First-principles data

Formula & System & Method & Remark & Zero-point vibrational energy [eV] \\
\hline
gaseous YEt2(OH)⁻ & doublet, rearranged, anion of: diethyl(hydroxo)yttrium & ωB97X-D3(BJ) & - & 3.712 \\
gaseous Y(iPr)Cl2⁻ & doublet, anion of: dichloro(isopropyl)yttrium & ωB97X-D3(BJ) & - & 2.522 \\
gaseous TeMePh & name: methyl(phenyl)tellurium & ωB97X-D3(BJ) & - & 3.498 \\
gaseous BH2(NiPr2) & name: (diisopropylamino)borane & ωB97X-D3(BJ) & - & 5.974 \\
gaseous BMe2(OPh)⁺ & doublet, cation of: dimethyl(phenoxy)borane & ωB97X-D3(BJ) & - & 4.706 \\
gaseous ScCl2(NMe2)⁻ & doublet, anion of: dichloro(dimethylamido)scandium & ωB97X-D3(BJ) & - & 2.246 \\
gaseous V(NtBu)F3 & name: (tert-butylimido)trifluorovanadium & ωB97X-D3(BJ) & - & 3.676 \\
gaseous Sn(dmae)2⁻ & doublet, rearranged, anion of: bis(2-dimethylaminoethoxo)tin & ωB97X-D3(BJ) & the ion is at best metastable & 7.812 \\
gaseous MnCp(CO)2(N2) & name: dicarbonyl(cyclopentadienyl)(dinitrogen)manganese & ωB97X-D3(BJ) & - & 3.060 \\
gaseous Mn2(CO)10⁺ & doublet, cation of: dimanganese decacarbonyl & ωB97X-D3(BJ) & - & 2.369 \\